Simulation summary

r2SCAN meta-GGA run on monoclinic TaO4Cl (C2) finished: clamped-ion dielectric permittivity ε(∞) = 4.15